Calculated properties

According to a learned potential, amorphous germanium-silicon-antimony-tellurium-selenium (15 at.% Ge, 15 at.% Si, 14 at.% Sb, 43.1 at.% Te and 12.9 at.% Se) has a mass density of 4.839 g/cm3, an atomic number density of 29.94 atoms/nm³ and an average coordination number Z of 2.863.

According to r2SCAN meta-GGA, amorphous iron-zirconium-silicon alloy (76 at.% Fe, 12 at.% Zr and 12 at.% Si) (remark: a learned potential made the glass) has a mass density of 7.144 g/cm3, an average atomic coordination of 12.5, a mean bond length of 2.657 Å and an E_form of -0.0578 eV/atom.

At the r2SCAN+rVV10 level, amorphous Al/Y-doped ZrO2 (6 cation % Al and 6 cation % Y) (remark: a learned potential made the glass) shows a mass density of 5.551 g/cm3, a modulus of elasticity of 141 GPa, a mean cation coordination number of 6.65, a mean bond length of 2.141 Å and an E_form of -3.66 eV/atom.

At the r2SCAN meta-GGA level, amorphous La69Hf31 oxide (remark: a learned potential made the glass) shows a static dielectric constant of 23.5.

At the r2SCAN meta-GGA level, amorphous Co69B16Fe15 (remark: a learned potential made the glass) shows a mass density of 8.274 g/cm3, an average atomic coordination of 12.2, a mean bond length of 2.439 Å and an E_form of 0.0390 eV/atom.

At the r2SCAN+rVV10 level, a-Sr-Ta-O (cation ratio Sr:Ta = 50:50) (remark: a learned potential made the glass) shows a mass density of 6.337 g/cm3, a modulus of elasticity of 70.2 GPa, a mean cation coordination number of 6.21, a mean bond length of 2.297 Å and an E_form of -3.24 eV/atom.

At the r2SCAN+rVV10 level, amorphous germanium-tellurium-sulfur (20 at.% Ge, 34 at.% Te and 46 at.% S) (remark: a learned potential made the glass) shows a mass density of 3.936 g/cm3, a modulus of elasticity of 17.6 GPa, an average atomic coordination of 2.44, a mean bond length of 2.396 Å and an E_form of -0.126 eV/atom.

At the r2SCAN+rVV10 level, a-Ga-Sn-Zn-O (cation ratio Ga:Sn:Zn = 39:39:22) (remark: a learned potential made the glass) shows a mass density of 6.032 g/cm3, a modulus of elasticity of 125 GPa, a mean cation coordination number of 5.18, a mean bond length of 2.002 Å and an E_form of -1.83 eV/atom.

According to r2SCAN+rVV10, a-Al-Y-Si-Hf-O (cation ratio Al:Y:Si:Hf = 55:30:9:6) (remark: a learned potential made the glass) has a mass density of 4.278 g/cm3, a modulus of elasticity of 127 GPa, a mean cation coordination number of 5.19, a mean bond length of 2.007 Å and an E_form of -3.44 eV/atom.

At the r2SCAN with HSE06's shift level, amorphous Al67B33 oxynitride with 38% N (remark: a learned potential made the glass) shows a calculated Tauc gap of 5.06 eV and a refractive index at 633 nm of 1.790.

According to r2SCAN with HSE06's shift, a-As3S7 (remark: a learned potential made the glass; this method failed a lab check: Tauc gap, between like materials) has a calculated Tauc gap of 2.21 eV.

According to r2SCAN+rVV10, a-(Si0.13Te0.87)O2 (remark: a learned potential made the glass) has a mass density of 5.214 g/cm3, a modulus of elasticity of 44.7 GPa, a mean cation coordination number of 4.14, a mean bond length of 1.937 Å and an E_form of -1.32 eV/atom.

At the r2SCAN meta-GGA level, a-Si23.1Al7.9B5O60.8N3.2 (remark: a learned potential made the glass) shows a static dielectric constant of 4.33.

At the r2SCAN+rVV10 level, a-ITZO (In:Zn:Sn = 39:36:25) (remark: a learned potential made the glass) shows a mass density of 6.458 g/cm3, a modulus of elasticity of 104 GPa, a mean cation coordination number of 5.20, a mean bond length of 2.083 Å and an E_form of -1.71 eV/atom.

At the r2SCAN with HSE06's shift level, a-Hf-Mg-La-O (cation ratio Hf:Mg:La = 55:40:5) (remark: a learned potential made the glass) shows a calculated Tauc gap of 5.60 eV and a refractive index at 633 nm of 1.957.

According to r2SCAN with HSE06's shift, amorphous La85Al15 oxide (remark: a learned potential made the glass) has a calculated Tauc gap of 4.96 eV and a refractive index at 633 nm of 2.035.